crystal	symmetry	functional	ΔHf [eV atom⁻¹]
Zr2MoSi2	P4/mbm	PET-MAD-S 1.6 (machine-learned potential)	-0.9